Within r2SCAN+rVV10, a single Ni adatom on Os(0001) is found to have a shortest distance to an Os atom at the transition state of the lowest-barrier hop of 2.33 Å, a perpendicular height at the transition state for the most favourable hop, referenced to the clean surface's highest atom of 1.85 Å, an atoms-in-molecules (AIM) charge at the saddle point of the minimum-barrier hop of 0.10 e and a Hirshfeld spin moment (absolute value) of the diffusing adatom at the top of the lowest hopping barrier of 0.00 Bohr magnetons.